Computed values

crystal & space group & system & method & volume [Å³/atom] \\
\hline
Hf5BN4 & I4/m & - & r2SCAN & 12.0 \\
Be2ZnS3 & #43 & - & r2SCAN & 16.0 \\
CsSO3F & P21/c & - & r2SCAN+rVV10 & 17.9 \\
BiSiTe3 & #148 & no spin & r2SCAN+D4 & 34.0 \\
Cu13Ag7 & P1 & - & r2SCAN & 13.6 \\
GaZnPS & #160 & - & r2SCAN+rVV10 & 19.8 \\
Ir2CsSb2 & #139 & - & r2SCAN+rVV10 & 27.3 \\
Ga4HgSb4Te & #160 & - & r2SCAN+rVV10 & 29.6 \\